Task: estimate the r2SCAN-D4/SMD//B3LYP-D4 result for the aqueous cleavage of the Hf-O bond of Hf(OH)3-OZr(OH)3 (a cluster model of doped or mixed HfO2) by HF2⁻ (3 added explicit waters, c(etchant) = 1 mol/L, via initial addition of the new group to the metal) (remark: this method missed its lab check; includes the metal's uptake of water; the metal may hold too few waters; forms with a further bridge, which can be much lower, were left out).
Answer: IM3 free energy (ΔG) measured from the separate reactants at 25 °C with a new group other than water attached to the metal before bond cleavage -133.1 kJ/mol, Gibbs free energy change at 25 °C on going from the separated reactants to transition state 4 (breaking of the Hf-O bond) -84.2 kJ/mol and Gibbs energy ΔG of the post-reactive complex relative to the reactants at infinite separation (25 °C) -121.4 kJ/mol

Task: estimate the r2SCAN+rVV10 on rescaled r2SCAN geometries result for F in an interstitial position in W in Im-3m, #229 (lowest-energy site, F coordinated by 4 W, relative to gas-phase F₂) (remark: not checked against measurements).
Answer: dissolution energy neglecting zero-point vibrations 2.84 eV and solution energy E_sol with r²SCAN ZPE 2.90 eV

Task: estimate the r2SCAN meta-GGA result for a single Cl-for-O substitution in amorphous-phase InGaZnO₄ (O site originally coordinated by Zn (1.97 Å) and three In (2.06, 2.20 and 2.21 Å)) (remark: a learned potential made the glass; not checked against measurements; one site in one model).
Answer: E_CBM - E(+1/-1) -0.63 eV

Task: estimate the transition-state theory on optB88-vdW//r2SCAN+rVV10 result for the reaction [C2H3O2]* + Ru(acac)3 → acac* + [C2H3O2]Ru(acac)2 (Ru(acac)3 = tris(acetylacetonato)ruthenium) at a full inhibitor layer of acetic acid (bound by AcOH + OH* → C2H3O2* + H2O; 3.4 per nm²) on amorphous SiO2 with 4.1 OH per nm² (1.45 nm² cell, gas at 10 Pa) (remark: not checked against measurements; crowded by its periodic images; from a constrained structure, not a true saddle; one patch of a glass that a learned potential made; the slab has a lower form; with estimated vibrations).
Answer: log10(net TOF / s⁻¹) at 150 °C, without competing reactions -18.8, log10(net TOF / s⁻¹) at 250 °C, without competing reactions -13.4 and log10(net TOF / s⁻¹) at 350 °C, without competing reactions -11.7

Task: estimate the r2SCAN meta-GGA result for a Zr vacancy in ZrSiO₄ in I4₁/amd, #141 (charge state -2) (remark: such values missed their lab check).
Answer: O 1s XPS binding energy shift from the pristine host (initial-state approximation, one atom 1.9 Å away from the defect center) 1.60 eV, initial-state ΔEB(O 1s) w.r.t. perfect crystal (avg. of 2 atoms at r = 2.2 Å from defect center, lower-valued of 2 site types at this r) -1.86 eV, initial-state ΔEB(O 1s) w.r.t. perfect crystal (one atom at r = 2.2 Å from defect center, higher-valued of 2 site types at this r) -1.57 eV, O 1s XPS binding energy shift from the pristine host (initial-state approximation, one atom 2.3 Å away from the defect center) 2.05 eV, O 1s XPS binding energy shift from the pristine host (initial-state approximation, one atom 2.4 Å away from the defect center) -1.21 eV and O 1s XPS binding energy shift from the pristine host (initial-state approximation, one atom 2.5 Å away from the defect center) -1.63 eV

Task: estimate the transition-state theory on ωB97M-V//r2SCAN+rVV10 result for the reaction WF5* + H2 → WHF4* + HF on amorphous Al₂O₃ with an OH density of 7.2 per nm², holding the product of O-H* + WF₆ → O-WF₅* + HF (at a gas pressure of 10 Pa, in a 1.11 nm² simulation cell) (remark: not checked against measurements; one patch of a glass that a learned potential made; the precursor's own reaction is doubtful; the slab has a lower form).
Answer: activation energy for reaction out of the adsorbed state from the Arrhenius equation at 250 °C 1.80 eV, base-10 logarithm of the unimolecular rate constant from the adsorbed state in s⁻¹ at 250 °C -6.4, common logarithm of the rate coefficient for the reverse process (per second) at 250 °C 3.1, Arrhenius-form activation energy for release of the gaseous product from the surface at 250 °C 0.72 eV, log10(k_des/s⁻¹) of the gaseous product at 250 °C 8.9 and log10 of the reactive uptake coefficient at 250 °C -19.4

Task: estimate the r2SCAN on r2SCAN+rVV10 geometries result for a free-standing (112) film of 8 cation layers cut from tetragonal (P42/nmc) Hf0.5Zr0.5O2 (indexed on a 3.6 × 3.6 × 5.2 Å cell, Hf and Zr in alternate planes, with 3 × (O replaced by 2 F) on each face per 37 Å² cell) (remark: not checked against measurements).
Answer: bulk energy difference ΔE, parent phase minus monoclinic (P21/c) phase 114.1 meV per cation

Q: What does rev-vdW-DF2 give for the band of the rock of CH3 bonded to Si (mixed with the antisymmetric Si-C stretch of CH3 bonded to Si; the 4th highest in wavenumber of 4 such; one mode per cell) at the reacting site after the step N-H* + SiMe3(NMe2) → N-SiMe2(NMe2)* + CH4 on (0001)-oriented β-Si₃N₄ with 6.0 NH₂ and 6.0 NH surface species per nm² (in-plane cell area of 1.5 nm²) (remark: not checked against measurements; the product may have lower forms)?
A: The IR band intensity per simulation cell (electric field along the surface normal) is 0.0 km/mol.

Task: estimate the RPBE on rescaled rev-vdW-DF2 geometries result for W in place of one Pt atom in the top plane of the Pt(111) surface (remark: the same calculation in rev-vdW-DF2 missed its lab check on pure metals; reference state: run without spin, though it may be magnetic).
Answer: ΔE_seg (this site minus the equivalent site at 4.6 Å depth) 1.13 eV

Q: What does r2SCAN+rVV10 give for a Cl atom (in Cl2MoO; bonded to Mo) of the adsorbed product of the step MoO2Cl2 → MoOCl2* + O* on bare Al(111) (coverage 0.91 per nm²) (remark: the product may have lower forms)?
A: The Cl-Mo bond distance is 2.36 Å and the vertical distance above the highest heavy atom of the adsorbate-free surface is 2.9 Å.

Q: What does r2SCAN-D4/SMD//B3LYP-D4 with 12 explicit outer waters give for [Ti(OH)₄(H₂O)₂](aq) + C₅H₉NO₂ ⇌ [Ti(C₅H₈NO₂)(OH)₃(H₂O)](aq) + 2 H₂O (ligand, in any protonation state: L-prolinate) (remark: not checked against measurements, and ωB97M-V/SMD's mean absolute error on binding constants is 1.8 log units)?
A: The log10 equilibrium constant (25 °C) is 5.3.

Q: What does r2SCAN+rVV10 give for the reaction HfCp2Cl2 → HfC10H10Cl* + Cl* (HfCp2Cl2 = dichlorobis(cyclopentadienyl)hafnium) on a-HfO₂ slab with 6.7 surface OH per nm² (A = 1.19 nm² per cell) (remark: this method missed its lab check on barriers; one patch of a glass that a learned potential made; the saddle covers only part of the step)?
A: The ETS − EIS, with the adsorbed state as initial state (IS) is 1.09 eV and the ETS relative to the separated reactants is -0.25 eV.

Q: What does r2SCAN on r2SCAN+rVV10 geometries give for a C atom (in C5H7O; bonded to H and 2 C) of reacted acetylacetone (enol) (split into C5H7O (on Si) and OH (on Si)) on bare Si(100) p(2×2) surface with tilted dimers (adsorbed at an areal density of 0.85/nm²) (remark: other products may be lower)?
A: The net Bader charge of the carbon atom in the ground state is 0.00 e.

Q: What does r2SCAN meta-GGA give for the asymmetric 50.1° grain boundary (2 -3 0)/(-2 8 -7) (Σ39) in CsCl-type RuAl?
A: The largest-hole radius (distance to nearest atomic nucleus) is 2.15 Å.

Task: estimate the HISS result for a Si dangling bond (backed by three Si, a centre of the Pb family) near the interface of Si(001)/Si₄O₅N₂ interface (0.9 Å into the Si from interface 1, total charge +1, reaction: among the atoms of Si-H + H in a bond of the channel, a step that breaks Si-H and Si-H and forms Si-Si and H-H) (remark: one path at one site in one model; a more direct path may be much lower; the H2 is bound to the site; the same calculation in HSE06 missed its lab check).
Answer: forward activation energy 1.20 eV

Task: estimate the ωB97M-V//PBE0-D3(BJ) result for the gas-phase reaction AlBr3(NMe3) → AlBr3 + NMe3 (remark: this method missed its lab check).
Answer: DH_298 (bond dissociation enthalpy) 178.8 kJ/mol, free energy change ΔG for the reaction at 298 K, 1 bar 126 kJ/mol, free energy change ΔG for the reaction at 500 K, 1 bar 89 kJ/mol and free energy change ΔG for the reaction at 700 K, 1 bar 53 kJ/mol

Q: What does LAK on r2SCAN geometries give for an O atom (bonded to 3 Ga; 3.71 Å from the defect) at an O vacancy (charge +2; the missing O was bonded to 3 Ga; nearest metals Ga at 2.4 Å, Ga at 2.5 Å, Ga at 2.6 Å, Ga at 3.5 Å and Ga at 3.5 Å) in a-Ga₂O₃ (remark: such values missed their lab check; a learned potential made the glass; includes a lasting rearrangement of the glass)?
A: The ¹⁷O QCC (C_Q) is 4.18 MHz.

Task: estimate the r2SCAN-D4//rev-vdW-DF2 result for solid Ru(C10H18N2P)2(nbd) (C10H18N2P has SMILES CC(C)(C)c1n[n-]c(C(C)(C)C)p1) (molecular solid, space group P-1, 2 f.u. per primitive cell, ordered approximation to the disordered crystal) (remark: the same calculation in rev-vdW-DF2 missed its lab check on differences between like compounds).
Answer: sublimation energy excluding zero-point and thermal contributions 133.9 kJ/mol, enthalpy of sublimation at 298 K, estimated as the static sublimation energy minus 2RT 128.9 kJ/mol and DFT-D4 dispersion term in the electronic sublimation energy 104.3 kJ/mol

Task: estimate the HSE06-D3(BJ) on r2SCAN+rVV10 geometries result for one Ne atom on free-standing pristine monolayer 1T-PtSe2 (remark: r2SCAN+rVV10 missed its lab check on the few such cases measured; bonds of the sheet break open; may not be converged; partly strain, at r2SCAN+rVV10's lattice constant).
Answer: permeation TS energy (gas-phase reference) 6.10 eV and permeation barrier height E(TS) − E(physisorbed) 6.14 eV

Q: What does r2SCAN+rVV10//rev-vdW-DF2 give for Ir(CH2CHCH2)2 adsorbed on Ir(111) (remark: the same calculation in rev-vdW-DF2 missed its lab check)?
A: The formation energy w.r.t. Ir(s) + CH₄(g) + H₂(g) is 4.92 eV.

Q: What does DD-PBE0 on HSE06 geometries give for Cu on the Si site in 4H-SiC in P6₃mc, #186 (4H polytype, charge -1, spin 1, on the hexagonal site of Si, about C3v symmetry, nucleus: C with 4 Si at 1.88 to 1.89 Å, 4.8 Å from the atom with the most spin, mean of 3 alike) (remark: not fully relaxed)?
A: The carbon-13 contact hyperfine coupling is 2.53 MHz, the b(¹³C) (where A∥ = a + 2b) is 0.94 MHz and the N↑ − N↓ in the atom's Voronoi cell is 0.015 electrons.

Task: estimate the ωB97M-V/C-PCM//B3LYP-D4 result for the aqueous cleavage of the Si-O bond of SiF3-OB(OH)3⁻ (a cluster model of borosilicate glass) by OH⁻ (3 further explicit waters, etchant at 1 mol/L, associative path) (remark: this method missed its lab check; the change with temperature is unreliable; continuum solvation is poor at so high a charge).
Answer: log10 of the per-bond transition state theory rate in s⁻¹ at 80 °C in 1 M etchant 3.6

Q: What does transition-state theory on ωB97M(2)//PBE0-D3(BJ) with Lindemann falloff give for the gas-phase reaction Ti(CH3)2Cp2 → TiCp2 + C2H6 (remark: the same calculation in ωB97M-V missed its lab check on main-group rates; the products need a change of spin)?
A: The base-10 logarithm of the reaction rate constant in s⁻¹ at 300 °C in N₂ at 100 Pa is -1.8.

Q: What does r2SCAN meta-GGA give for polar orthorhombic (Pca21) ZrO2 with Sc on 6.25% of the cation sites and compensating vacancies on 1.56% of the O sites ((111) film at +3% biaxial strain, one quasi-random Zr30Sc2O63 cell) (remark: not checked against measurements; the polar phase is strongly distorted)?
A: The a lattice parameter is 5.340 Å, the lattice constant b is 5.134 Å and the lattice parameter c is 5.150 Å.